crystal & symmetry & method & remark & enthalpy of mixing ΔH_mix from the Fm-3m end members NaI and NaH [meV/atom] \\
\hline
Na2HI & P4/mmm & DFT (LDA) & doubtful: the cell and its end members may not have kept one structure & 213.6 \\